DFT results

Within PBEsol at r²SCAN's lattice, a nearest-neighbor B(Si)–Au(Si) pair in Si-I (charge 0, Cs but nearly C3v symmetry, local vibrational mode: the highest of 2) (remark: the ground state's spin is unsure; another spin is lower in r2SCAN) is found to have a harmonic frequency calculated in the 64-atom host supercell with one k-point of 649 cm⁻¹.
Within r²SCAN+rVV10, one Cu atom on defect-free freestanding single-layer InSe (remark: this method missed its lab check; may not be converged) is found to have a relative energy of the permeation transition state (reference: isolated atom) of -1.46 eV and a relative energy of the pass-through transition state (zero: Cu atom in its bulk) of 2.67 eV.
SrPd2P2 [I4/mmm] (r2SCAN structure) was studied in LAK + Boltzmann transport with a constant mean free path (remark: not checked against measurements), where its transverse ordinary magnetoresistance Δρ/ρ_0 (three-axis mean, B × mean free path = 100 T·nm) equals 0.25 %, its transverse ordinary magnetoresistance Δρ/ρ_0 (three-axis mean, B × mean free path = 1000 T·nm) equals 13 %, its three-axis-averaged longitudinal orbital magnetoresistance at Bλ = 100 T·nm equals 0.19 % and its three-axis-averaged longitudinal orbital magnetoresistance at Bλ = 1000 T·nm equals 11 %.
the 180° domain wall on (100) in tetragonal BaTiO3 (at -2% biaxial strain across the polar axis) was studied in HSE06 on r²SCAN+rVV10 geometries (remark: not checked against measurements), where its calculated bandgap energy (of a single domain, on the supercell's k-mesh) equals 3.42 eV, its calculated bandgap energy (with the walls, on the supercell's k-mesh) equals 3.41 eV, its VBM position relative to the single-domain VBM equals 0.00 eV and its E_c − E_c(single domain) equals -0.01 eV.
the gas-phase reaction Ru(iPr-amd)3 + H2O → Ru(OH)(iPr-amd)2 + HiPr-amd (iPr-amd: N,N'-diisopropylacetamidinato) was studied in transition-state theory on ωB97M(2)//PBE0-D3(BJ) (remark: not checked against measurements; the saddle lies below the separated products; the barrier from the reactants' complex may be much higher), where its lg(k′/s⁻¹) at 200 °C and 100 Pa coreactant partial pressure, pseudo-first-order equals -6.1, its lg(k′/s⁻¹) at 300 °C and 100 Pa coreactant partial pressure, pseudo-first-order equals -4.7 and its lg(k′/s⁻¹) at 400 °C and 100 Pa coreactant partial pressure, pseudo-first-order equals -3.7.
Within B2GP-PLYP-D3(BJ)//ωB97X-D3(BJ), dissociative ionization of gaseous Rh(NH2)(OAc)2 by electron impact to give Rh(NH2)(OAc), rearranged OAc⁺ and 2 outgoing electrons (remark: not checked against measurements) is found to have a minimum energy thermochemically required for the reaction at 0 K of 10.91 eV.
Within ωB97X-D3(BJ), gaseous NiCl2(NCMe)⁺ (doublet, cation of: (acetonitrile)dichloronickel) is found to have a Hirshfeld atomic charge of Ni of 0.58 e, a Hirshfeld charge per Cl atom of 0.02 e, a Hirshfeld charge on the acetonitrile ligand of 0.38 e, a Hirshfeld spin density on Ni of 1.70, a lowest Hirshfeld spin population (N_α − N_β) on one Cl atom of -0.38 and a maximum Hirshfeld net spin (α − β) at any one chlorine centre of -0.36.
Within TASK on r²SCAN+rVV10 geometries, a short-circuited capacitor of tetragonal P4mm PbTiO3(001) with Ru-terminated RuAl(001) electrodes (monodomain ferroelectric of 17 cation planes with PbO terminations, CsCl-type RuAl epitaxially strained to it, atomically sharp interfaces) (remark: not checked against measurements; the electrode is strained by up to 8.0%) is found to have an E_⊥ in the film (normal to the film plane, negative if opposing P) of 0.5 MV/cm.
A nearest-neighbor C(O)–C(O) pair in monoclinic ZrO2 [P21/c, #14] (most stable configuration of each charge state) was studied in DD-r²SCAN (remark: not checked against measurements), where its lowest eigenvalue of the elastic dipole tensor in charge state 0 (positive for lattice expansion) equals 2.2 eV, its intermediate principal elastic dipole component, charge 0 (sign convention: positive = expansive) equals 8.9 eV and its elastic dipole tensor, max. principal value (q = 0, > 0 for expansion) equals 21.2 eV.
Within r2SCAN meta-GGA, an O atom (bonded to 3 In and 1 Zn at 2.08 to 2.21 Å) in amorphous 4:2:3 indium-gallium-zinc oxide (quenched, defect-free, sample ID 4) (remark: such values missed their lab check; a learned potential made the glass) is found to have a ¹⁷O quadrupole coupling C_Q (eQV_zz/h) of 2.00 MHz and an electric field gradient asymmetry parameter of 0.30.
HCN adsorbed on Ir(111) precovered with 5.8 CH per nm² (1.03 nm² cell) was studied in RPBE//rev-vdW-DF2 (remark: the same calculation in rev-vdW-DF2 missed its lab check on clean surfaces), where its adsorption energy (negative values indicate binding) equals -0.22 eV and its adsorption energy penalty vs. the clean surface (positive = weaker binding) equals 0.45 eV.
Within RPBE on r²SCAN+rVV10 geometries, one Mo atom on free-standing monolayer 1H-MoSe2 with one Mo vacancy (remark: not checked against measurements; leaving the opening costs more) is found to have a trans-sheet penetration energy barrier measured from the deepest adsorption or binding site of 7.61 eV.
the reaction cyclo[CH(SiCl2)CHCHCHCH]* → (Cp)* + SiCl2* on Sc/Si-terminated ScSi(010) (axes c < a < b) was studied in harmonic transition-state theory on r²SCAN+rVV10//rev-vdW-DF2 (remark: the same calculation in rev-vdW-DF2 missed its lab check on barriers; the program warned about an electronic state; the saddle is mainly another motion than the bond's breaking; further bonds break past the saddle), where its log₁₀ of the forward rate constant k_f (s⁻¹) at 200 °C equals 7.8, its log₁₀ of the forward rate constant k_f (s⁻¹) at 300 °C equals 8.6 and its log₁₀ of the forward rate constant k_f (s⁻¹) at 400 °C equals 9.1.
Within PBE0-D3(BJ)//ωB97X-D3(BJ), the vapor-phase conversion of Ir(CH2CHCH2)(CO)3 and AlH3 into IrH(CO)3 and AlH2(CH2CHCH2) by exchange of ligands (remark: not checked against measurements) is found to have a Δ‡H at 298 K (singlet PES, referenced to separated reactants) of 1.2 kJ mol⁻¹.
a single gas-phase pair of neutral Sr and Ir atoms (lowest electronic state found, unrestricted calculation) was studied in scalar-relativistic r²SCAN, where its N_α − N_β at R = 0.35 Å equals 3, its N_α − N_β at R = 0.4 Å equals 3, its N_α − N_β at R = 0.45 Å equals 1, its N_α − N_β at R = 0.5 Å equals 1, its N_α − N_β at R = 0.6 Å equals 1 and its N_α − N_β at R = 0.7 Å equals 1.
The solute Ag on the (111) surface of Cu [Fm-3m] (unreconstructed, with the A step (close-packed, with a square microfacet), on the vicinal (557) surface with terraces 12.4 Å wide, one Ag per 7.6 Å of step, with Ag in place of a step-edge Cu atom) was studied in DFT (PBEsol), where its vertical position with respect to the bulk-terminated step edge (positive upward) equals 0.09 Å, its lateral distance from the unrelaxed step edge (positive towards the lower terrace) equals 0.06 Å and its minimum Ag-Cu distance equals 2.59 Å.
Within r²SCAN on r²SCAN+rVV10 geometries, the adsorbed product of the step N-H* + ZrCp(NMe2)3 → N-Zr(C5H5)(NMe2)2* + HNMe2 on β-Si3N4(0001) with 6.0 NH2 and 6.0 NH per nm² (coverage 0.67 per nm²) (remark: the product may have lower forms) is found to have a change in vacuum level on adsorption (after minus before) of 0.11 eV.
An In atom (bonded to 6 O; 3.91 Å from the defect) at an O vacancy (charge 0; the missing O was bonded to 1 In, 1 Ga and 1 Zn; nearest metals In at 1.7 Å, Zn at 2.0 Å, Ga at 2.1 Å, Zn at 2.8 Å and Ga at 3.1 Å) in melt-quenched amorphous InGaZnO4 (quench rate 3 K/ps) was studied in LAK on r²SCAN geometries (remark: such values missed their lab check, which had only other elements; a learned potential made the glass; it may ionize in a larger cell), where its C_Q(¹¹⁵In) equals 174 MHz.
Within LAK on r²SCAN geometries, a Ga atom (neighbours O at 1.78, 1.85, 1.89 and 1.89 Å; nearest metal Zn at 3.06 Å; 3.43 Å from the defect) at an O vacancy holding one H (charge 0; as H on metal; the missing O was bonded to 2 Ga and 2 Zn; nearest metals Zn at 1.8 Å, Zn at 2.2 Å, Ga at 2.7 Å, Ga at 3.1 Å and Ga at 3.4 Å) in amorphous In-Ga-Zn oxide (In:Ga:Zn = 1:3:6) (remark: not checked against measurements; a learned potential made the glass; the isotropic part lacks core polarization; this form is never the stable one in HSE06) is found to have a Ga-69 isotropic HFCC of 44.0 MHz, a smallest-magnitude ⁶⁹Ga A-tensor principal value of 41.7 MHz, an intermediate-magnitude ⁶⁹Ga A-tensor principal component of 42.2 MHz and a principal ⁶⁹Ga hyperfine coupling constant of largest magnitude of 48.1 MHz.
Within harmonic transition-state theory on optB88-vdW//rev-vdW-DF2, the breakup of surface-bound CNH2 into adsorbed NH2 and a C adatom on the (111) face of rhodium already carrying 4.0 carbon atoms per square nanometer (periodic surface cell of 1.01 square nanometres) (remark: the same calculation in rev-vdW-DF2 missed its lab check on clean surfaces' barriers; the layer rearranges into a higher form than its reference, and a lower one may exist) is found to have a log₁₀ of the forward rate constant k_f (s⁻¹) at 200 °C of -8.0, a log₁₀ of the forward rate constant k_f (s⁻¹) at 300 °C of -4.4, a log₁₀ of the forward rate constant k_f (s⁻¹) at 400 °C of -1.9 and a lg(k_rev/s⁻¹) at 300 °C, site-normalised, unit coverages of 4.5.
the gas-phase dissociative electron attachment e⁻ + n-C5H12 → CH3CH2CH2CH2CH2 + H⁻ (parent molecule: pentane) was studied in ωB97M-V//ωB97X-D3(BJ) (remark: not checked against measurements), where its minimum energy thermochemically required for the reaction at 0 K equals 3.53 eV.
Within r²SCAN+rVV10, the etch step (*O)3SiF + CF3(g) → (*O)2SiF• + *OCF3 (CF3• breaking the Si-O back bond, from the O side) on α-cristobalite SiO2(101) with 4.9 × 10¹⁴ F atoms per cm² (in-plane supercell area: 1.63 nm2) (remark: not checked against measurements) is found to have an initial-state adsorption energy E_ads (negative values indicate binding) of -0.23 eV and a reaction energy ΔE = E(product) − E(separated reactants), most favorable site found of 1.54 eV.
the conversion of SiF(SiH3)3 and H2O to SiF(OH)(SiH3)2 and SiH4 in an aqueous medium (purely implicit solvation in pure water, undissociated molecules at 1 M) was studied in r²SCAN-D4/SMD//B3LYP-D4 (remark: checked against only a few measurements), where its ΔG of reaction (25 °C) equals -94.0 kJ mol⁻¹.
Within r²SCAN+rVV10, tetrakis(dimethylamido)hafnium adsorbed on a full inhibitor layer of hexanethiol (bound by HexSH → C6H13S* + ½ H2; 6.1 per nm²) on bare W(110) (1.48 nm² cell) (remark: not checked against measurements) is found to have a molecular E_ads, negative for exothermic adsorption of -0.44 eV.